First-principles data

the gas-phase reaction Al(C2H5)Cl2 → Al(C2H5)Cl + Cl was studied in a collision-limit estimate on PBE0-D3(BJ) with Lindemann falloff (remark: not checked against measurements), where its common logarithm of an upper bound to k in s⁻¹ at 300 °C, N$_2$ bath gas at 100 Pa equals -26.8. Within HSE06, Cr incorporated on the Si sublattice in beta-Si$_3$N$_4$ (charge +1, spin 1/2, about Cs symmetry, nucleus: Si with 4 N at 1.72 to 1.76 Å, 3.04 Å from the atom with the most spin, mean of 3 alike) is found to have a spin-up minus spin-down electron count in the atom's Voronoi cell of 0.006 electrons, a s contribution to the site's PAW-sphere spin magnetisation of 0.002 electrons and a spin-up minus spin-down p occupation in the atom's PAW sphere of 0.004 electrons. Within transition-state theory on optB88-vdW//r2SCAN+rVV10, trichloro(cyclopentadienyl)hafnium adsorbed on a full inhibitor layer of (dimethylamino)trimethylsilane (bound by SiMe3(NMe2) → SiC5H14N* + ½ H2; 1.9 per nm²), less one molecule per cell, on bare Ru(0001) surface (surface cell area 1.57 nm², p = 10 Pa) (remark: not checked against measurements; with estimated vibrations) is found to have a log10 of the fractional coverage of physisorbed or chemisorbed intact molecules in equilibrium with the gas at 250 °C, not counting reactions of 0.0. One impact of a neutral 8 eV He atom on bare W(100) surface (incident along the normal, on a line that passes 0.19 Å from W 1.5 Å below the top and 0.21 Å from W 4.7 Å below the top, slab at 0 K, at the moment of the greatest force on the projectile) was studied in r2SCAN molecular dynamics (remark: one trajectory, not a mean), where its force acting on the projectile equals 19.2 eV/Å, its distance between the projectile and the nearest W atom equals 1.34 angstrom, its depth of the incident particle beneath the highest host atom (negative when above) equals 0.22 angstrom and its projectile KE equals 0.55 eV. A surface O atom (bonded to H and 2 Al, and to Ti of the adsorbate; donating 2 H bonds to O; 0.1 Å above the adsorbate-free surface's top heavy atom) beside intact adsorbed Ti(OiPr)4 on hydroxylated α-Al$_2$O$_3$(0001) surface with 15.3 bridging OH groups per nm² (at a coverage of 0.73/nm²) was studied in r2SCAN ΔSCF on r2SCAN+rVV10 geometries (remark: its lab check passed, but had no case like this), where its O 1s core-electron binding energy (CEBE) from the adsorbate-free substrate's vacuum level on a scale anchored to one measured line equals 535.61 eV, its ΔBE(O 1s) vs. the substrate peak equals 1.37 eV, its initial-state O 1s chemical shift referenced to the substrate signal equals 1.07 eV and its final-state relaxation term in BE(O 1s) − BE(substrate O 1s) equals 0.30 eV. Within optB88-vdW//rev-vdW-DF2, H_ad on Cp/Rh(111) with a Cp surface density of 1.9 nm⁻² (cell cross-section 1.57 nm^2) (remark: the same calculation in rev-vdW-DF2 missed its lab check on clean surfaces) is found to have a H$_2$(g)-referenced formation energy of -0.43 eV. Within rev-vdW-DF2, solid Zn2(C10H24N3O)2(Me)2 (C10H24N3O has SMILES CN(C)CC([O-])(CN(C)C)CN(C)C) (crystalline molecular solid, P21/c symmetry, primitive-cell Z = 2) is found to have a density ρ of 1.320 g/cm3, a unit cell dimension along the unique axis of 13.663 angstrom and a wavenumber of the lowest-lying optical phonon at the Brillouin zone center of 33 1/cm. The band of the As-H stretch of AsH2 bonded to Si (one mode per cell) at the reacting site after the step AsH3(g) → AsH2* + H* (at two bonded surface atoms (bare Si and bare Si)) on otherwise H-covered Si(110) (1.3 nm² cell) was studied in rev-vdW-DF2 (remark: the product may have lower forms), where its mean internuclear distance r of the bonds taking part in the stretch equals 1.530 angstrom. gaseous IrF5 was studied in ωB97M-V//ωB97X-D3(BJ) (remark: a ground state's spin is unsure; strong spin-orbit coupling is left out), where its energy of the quintet relative to the triplet equals 29.1 kJ/mol. An In atom (neighbours O at 2.07, 2.09, 2.20, 2.23, 2.26 and 2.30 Å; nearest metal In at 3.17 Å; 2.73 Å from the defect) at interstitial H (charge 0; as H on metal; nearest metals Zn at 1.7 Å, In at 2.5 Å, Ga at 2.6 Å, In at 2.7 Å and In at 2.7 Å) in amorphous In-Ga-Zn oxide (In:Ga:Zn = 2:1:1) was studied in r2SCAN (remark: a learned potential made the glass; this method's Ga and In couplings were 30 to 70% too small in two measured radicals; the isotropic part lacks core polarization; this form is never the stable one in HSE06), where its ¹¹⁵In isotropic hyperfine coupling constant equals -44.6 MHz, its principal ¹¹⁵In hyperfine coupling constant of least magnitude equals -43.5 MHz, its A$_{mid}$(¹¹⁵In) (hyperfine principal value of intermediate magnitude) equals -44.8 MHz and its ¹¹⁵In HFCC (largest-magnitude principal component) equals -45.5 MHz. Within r2SCAN on PBEsol geometries, Al lattice sites left vacant at random in ZrAl (Cmcm) (defect-to-lattice-site ratio 6.2:100, corresponding to 12% of the aluminum positions) (remark: run without spin, though such a defect may be magnetic) is found to have an estimated relative weight of Zr states in the Fermi-level PDOS of 93 % and an estimated relative weight of Al states in the Fermi-level PDOS of 7 %. Within LDA, charge-compensated Mg-doped tetragonal HfO$_2$ (P42/nmc) with Mg on 3.12% of cation sites and vacancies on 1.56% of O sites (0 GPa, Hf$_{31}$MgO$_{63}$ quasirandom supercell, single configuration) (remark: the same calculation in r2SCAN+rVV10 missed its lab check; the cell is held, and may deform if free; linear only in small fields) is found to have a mean static relative permittivity at constant strain of 58.6, a lowest principal static κ at fixed strain of 19.1, an intermediate principal low-frequency dielectric constant at constant strain, ionic plus electronic of 78.2 and a highest principal component of the static clamped-strain permittivity of 78.4. Within HSE06, H interstitial in low-density amorphous InGaZnO$_4$ (5.53 g/cm³) (mean over 5 sites in a 1 In + 1 Zn environment) (remark: a learned potential made the glass; probably too shallow; leaves out levels buried in the valence band) is found to have an E$_{KS}$ − E$_{CBM}$ for the occupied H level, q = -1 of -2.00 eV. the gas-phase reaction AgCl(NH3) → AgCl + NH3 was studied in a collision-limit estimate on r2SCAN-D4//PBE0-D3(BJ) (remark: not checked against measurements), where its log10 of an upper bound on the high-pressure rate constant in s⁻¹ at 200 °C equals 2.4, its log10 of an upper bound on the high-pressure rate constant in s⁻¹ at 300 °C equals 4.9 and its log10 of an upper bound on the high-pressure rate constant in s⁻¹ at 400 °C equals 6.7. the Si-O hydrolysis step in acidic wet etching of SiO$_2$ (modeled by the Si(OH)$_2$F-OSiH$_3$ cluster) with aqueous H$_3$O⁺ (6 additional explicit water molecules, 1 M etchant, associative mechanism) was studied in PBE0-D3(BJ)/SMD//B3LYP-D4 (remark: this method missed its lab check; the change with temperature is unreliable; probably too high, as the hydronium must stay beside the bond), where its log₁₀(k$_{TST}$/s⁻¹) per bond (80 °C, [etchant] = 1 M) equals 1.3 and its log₁₀(k$_{TST}$/s⁻¹) per bond (160 °C, [etchant] = 1 M) equals 1.4. Within HSE06-D3(BJ)//r2SCAN+rVV10, the reaction GaI2* + F* + HI(g) → GaI3* + HF(g) at a top Ga atom (originally bonded to 5 F) on fivefold-coordinated site on GaF$_3$(01$\bar{1}$2) (2.01 nm^2 surface supercell) (remark: not checked against measurements; a state may be metastable) is found to have a ΔE$_{rxn}$ for the ligand-uptake step of 0.38 eV.